DFT results

PBE+D3(BJ) gives CdBe4STe4 (Imm2) (remark: doubtful: it includes the strain energy of another functional's geometry) an energy of formation of -0.40 eV/atom.